Simulation summary

r2SCAN meta-GGA predicts that an O atom (bonded to 1 In, 1 Ga and 2 Zn at 1.88 to 2.16 Å) in amorphous mixed oxide of indium, gallium and zinc in the atomic proportions 2:1:2 (defect-free, quenched sample 4) (remark: such values missed their lab check; a learned potential made the glass) has an oxygen-17 quadrupolar coupling C_Q of 1.87 MHz and an EFG tensor asymmetry of 0.83.
r2SCAN with semicore states gives an O atom (bonded to 1 In, 1 Ga and 2 Zn at 1.86 to 2.13 Å) in amorphous In-Ga-Zn oxide (In:Ga:Zn = 4:2:3) (defect-free, quenched sample 6) (remark: such values missed their lab check; a learned potential made the glass; the sign means little, as η is near 1) an oxygen-17 quadrupolar coupling C_Q of 2.50 MHz.
r2SCAN meta-GGA gives an O atom (bonded to 1 In and 2 Ga; 3.67 Å from the defect) at interstitial H (charge -1; as a hydroxyl; nearest metals Ga at 2.4 Å, Zn at 2.6 Å, In at 2.8 Å, In at 2.9 Å and Ga at 3.2 Å) in amorphous mixed oxide of indium, gallium and zinc in the atomic proportions 1:4:1 (remark: such values missed their lab check; a learned potential made the glass; metals trap two of the electrons, and in HSE06 such forms are almost never as stable as charge +1) an oxygen-17 quadrupolar coupling C_Q of 5.15 MHz and an EFG tensor asymmetry of 0.38.
HSE06 on r2SCAN geometries gives an O atom (bonded to 1 In, 1 Ga and 1 Zn at 1.84 to 2.14 Å) in amorphous InGaZnO4 (defect-free, quenched sample 5) (remark: such values missed their lab check; a learned potential made the glass) an oxygen-17 quadrupolar coupling C_Q of 3.93 MHz.
r2SCAN meta-GGA predicts that an O atom (bonded to 1 Ga and 3 Zn; 2.99 Å from the defect) at an O vacancy holding one H (charge +1; as H on metal; the missing O was bonded to 1 In, 1 Ga and 2 Zn; nearest metals Zn at 2.0 Å, Zn at 2.0 Å, In at 2.2 Å, Ga at 2.5 Å and Zn at 3.4 Å) in amorphous mixed oxide of indium, gallium and zinc in the atomic proportions 1:1:2 (remark: such values missed their lab check; a learned potential made the glass) has an oxygen-17 quadrupolar coupling C_Q of 3.27 MHz and an EFG tensor asymmetry of 0.73.
r2SCAN meta-GGA gives an O atom (bonded to 1 Ga and 3 Zn at 1.84 to 2.03 Å) in amorphous Ga-Zn-O with Ga:Zn = 1:1 (defect-free, quenched sample 1) (remark: such values missed their lab check; a learned potential made the glass) an oxygen-17 quadrupolar coupling C_Q of 1.84 MHz and an EFG tensor asymmetry of 0.85.
HSE06 on r2SCAN geometries gives an O atom (bonded to 1 In, 1 Ga and 1 Zn at 1.85 to 2.16 Å) (the lower in coupling of 2 such) in amorphous mixed oxide of indium, gallium and zinc in the atomic proportions 3:2:1 (defect-free, quenched sample 1) (remark: such values missed their lab check; a learned potential made the glass) an oxygen-17 quadrupolar coupling C_Q of 5.71 MHz.
r2SCAN with semicore states gives an O atom (bonded to 2 In and 1 Zn at 1.94 to 2.14 Å) in amorphous In-Zn-O with In:Zn = 1:3 (defect-free, quenched sample 4) (remark: such values missed their lab check; a learned potential made the glass) an oxygen-17 quadrupolar coupling C_Q of 3.58 MHz.
LAK on r2SCAN geometries predicts that an O atom (bonded to 1 In and 3 Zn; 2.88 Å from the defect) at an O vacancy (charge +2; the missing O was bonded to 2 In and 1 Zn; nearest metals Zn at 2.1 Å, In at 2.2 Å, In at 2.3 Å, In at 3.3 Å and Zn at 3.5 Å) in amorphous mixed oxide of indium, gallium and zinc in the atomic proportions 2:1:3 (remark: such values missed their lab check; a learned potential made the glass; the sign means little, as η is near 1) has an oxygen-17 quadrupolar coupling C_Q of 2.36 MHz.
HSE06 on r2SCAN geometries predicts that an O atom (bonded to 4 In; to 3 In without the defect; 2.52 Å from the defect) at interstitial H (charge -1; as H on metal; nearest metals In at 1.8 Å, In at 1.9 Å, Ga at 3.1 Å, Ga at 3.3 Å and In at 3.3 Å) in amorphous mixed oxide of indium, gallium and zinc in the atomic proportions 10:1:1 (remark: such values missed their lab check; a learned potential made the glass; usually not the lowest form at this charge; includes a lasting rearrangement of the glass) has an oxygen-17 quadrupolar coupling C_Q of 3.31 MHz.
LAK on r2SCAN geometries predicts that an O atom (bonded to 3 In and 1 Ga; 2.33 Å from the defect) at an O vacancy (charge +2; the missing O was bonded to 1 In and 3 Ga; nearest metals In at 2.0 Å, Ga at 2.3 Å, Ga at 2.5 Å, Ga at 2.6 Å and Ga at 2.9 Å) in amorphous In-Ga-O with In:Ga = 1:1 (remark: such values missed their lab check; a learned potential made the glass) has an oxygen-17 quadrupolar coupling C_Q of 2.70 MHz.
r2SCAN with semicore states gives an O atom (bonded to 1 In and 2 Zn at 1.87 to 2.02 Å) in amorphous mixed oxide of indium, gallium and zinc in the atomic proportions 2:2:1 (defect-free, quenched sample 1) (remark: such values missed their lab check; a learned potential made the glass) an oxygen-17 quadrupolar coupling C_Q of 5.63 MHz.
HSE06 on r2SCAN geometries gives an O atom (bonded to 3 Ga; 3.66 Å from the defect) at interstitial H (charge +1; as a hydroxyl; nearest metals Ga at 2.4 Å, Ga at 2.6 Å, Ga at 2.6 Å, Ga at 3.1 Å and Ga at 3.4 Å) in amorphous Ga₂O₃ (remark: such values missed their lab check; a learned potential made the glass; includes a lasting rearrangement of the glass) an oxygen-17 quadrupolar coupling C_Q of 5.85 MHz.
LAK on r2SCAN geometries gives an O atom (bonded to 2 In and 1 Zn; 3.24 Å from the defect) at an O vacancy holding one H (charge -1; as H on metal; the missing O was bonded to 3 In; nearest metals In at 1.8 Å, In at 2.0 Å, In at 2.5 Å, Zn at 2.6 Å and In at 3.6 Å) in amorphous mixed oxide of indium, gallium and zinc in the atomic proportions 3:1:1 (remark: such values missed their lab check; a learned potential made the glass; metals trap two of the electrons, and in HSE06 such forms are almost never as stable as charge +1) an oxygen-17 quadrupolar coupling C_Q of -4.47 MHz.
LAK on r2SCAN geometries predicts that an O atom (bonded to 4 Zn; 3.16 Å from the defect) at an O vacancy (charge 0; the missing O was bonded to 1 Ga and 2 Zn; nearest metals Ga at 1.6 Å, Zn at 1.6 Å, Zn at 1.7 Å, Zn at 3.2 Å and Ga at 3.3 Å) in amorphous Ga-Zn oxide (Ga:Zn = 1:5) (remark: such values missed their lab check; a learned potential made the glass) has an oxygen-17 quadrupolar coupling C_Q of 2.58 MHz.
HSE06 on r2SCAN geometries predicts that an O atom (bonded to 3 In and 1 Ga at 1.83 to 2.45 Å) in amorphous In-Ga oxide (In:Ga = 2:1) (defect-free, quenched sample 1) (remark: such values missed their lab check; a learned potential made the glass) has an oxygen-17 quadrupolar coupling C_Q of 3.12 MHz.
HSE06 on r2SCAN geometries gives an O atom (bonded to 1 In and 3 Zn at 1.89 to 2.17 Å) in amorphous In-Zn-O with In:Zn = 1:2 (defect-free, quenched sample 2) (remark: such values missed their lab check; a learned potential made the glass) an oxygen-17 quadrupolar coupling C_Q of -3.87 MHz.
HSE06 on r2SCAN geometries gives an O atom (neighbours Ga at 1.96 Å (which has 4 O), Zn at 2.01 Å (4 O), In at 2.05 Å (4 O); 1.81 Å from the defect) at an O vacancy (charge +2; the missing O was bonded to 3 In and 1 Ga; nearest metals Ga at 1.6 Å, In at 2.1 Å, In at 2.5 Å, In at 2.8 Å and In at 3.3 Å) in amorphous In-Ga-Zn oxide (In:Ga:Zn = 4:1:1) (remark: such values missed their lab check; a learned potential made the glass) an oxygen-17 quadrupolar coupling C_Q of 4.51 MHz and an EFG tensor asymmetry of 0.61.
r2SCAN meta-GGA predicts that an O atom (bonded to 1 In and 2 Ga; 2.74 Å from the defect) at interstitial H (charge -1; as H on metal; nearest metals Ga at 1.5 Å, Ga at 2.1 Å, In at 2.8 Å, Ga at 2.8 Å and In at 2.9 Å) in amorphous In-Ga-O with In:Ga = 1:2 (remark: such values missed their lab check; a learned potential made the glass; usually not the lowest form at this charge) has an oxygen-17 quadrupolar coupling C_Q of 5.94 MHz and an EFG tensor asymmetry of 0.40.
HSE06 on r2SCAN geometries predicts that an O atom (bonded to 4 In at 2.14 to 2.24 Å) in amorphous In-Ga oxide (In:Ga = 3:1) (defect-free, quenched sample 1) (remark: such values missed their lab check; a learned potential made the glass) has an oxygen-17 quadrupolar coupling C_Q of 2.28 MHz.
HSE06 on r2SCAN geometries predicts that an O atom (bonded to 2 Ga and 1 Zn; 3.05 Å from the defect) at an O vacancy (charge 0; the missing O was bonded to 1 In and 2 Ga; nearest metals In at 1.4 Å, Ga at 2.0 Å, Ga at 2.5 Å, Zn at 3.5 Å and Ga at 3.5 Å) in amorphous mixed oxide of indium, gallium and zinc in the atomic proportions 2:3:1 (remark: such values missed their lab check; a learned potential made the glass) has an oxygen-17 quadrupolar coupling C_Q of 5.54 MHz.
r2SCAN meta-GGA predicts that an O atom (bonded to 4 Zn; 3.66 Å from the defect) at an O vacancy holding one H (charge -1; as H on metal; the missing O was bonded to 3 Ga; nearest metals In at 1.6 Å, Zn at 1.7 Å, In at 2.6 Å, Ga at 2.7 Å and Zn at 3.9 Å) in amorphous mixed oxide of indium, gallium and zinc in the atomic proportions 1:2:1 (remark: such values missed their lab check; a learned potential made the glass; metals trap two of the electrons, and in HSE06 such forms are almost never as stable as charge +1) has an oxygen-17 quadrupolar coupling C_Q of -2.35 MHz and an EFG tensor asymmetry of 0.59.
LAK on r2SCAN geometries gives an O atom (bonded to 3 In and 1 Zn; 3.83 Å from the defect) at interstitial H (charge -1; as H on metal; nearest metals Ga at 1.7 Å, In at 1.9 Å, Zn at 2.2 Å, Ga at 3.0 Å and In at 3.4 Å) in amorphous mixed oxide of indium, gallium and zinc in the atomic proportions 3:1:2 (remark: such values missed their lab check; a learned potential made the glass; the structure isn't a minimum in HSE06; usually not the lowest form at this charge) an oxygen-17 quadrupolar coupling C_Q of 1.85 MHz.
LAK on r2SCAN geometries gives an O atom (bonded to 3 In and 1 Zn; 3.65 Å from the defect) at interstitial H (charge -1; as a hydroxyl; nearest metals Zn at 2.3 Å, In at 2.5 Å, In at 2.6 Å, In at 2.8 Å and In at 2.8 Å) in amorphous In-Zn-O with In:Zn = 1:1 (remark: such values missed their lab check; a learned potential made the glass; metals trap two of the electrons, and in HSE06 such forms are almost never as stable as charge +1; includes a lasting rearrangement of the glass) an oxygen-17 quadrupolar coupling C_Q of -0.98 MHz.